crystal  space group  case  method  substitution energy [eV]
titanium niobium germanide Ti3Nb3Ge4  #5  antimony incorporated on the germanium sublattice (site 2 of 3), 1 in 12  HSE06  1.30